Q: What does LAK give for InGaAlP₃ (indium gallium aluminum phosphide) (P6₃mc) (remark: doubtful: it includes the strain energy of another functional's geometry)?
A: The ΔEf is -0.6 eV/atom.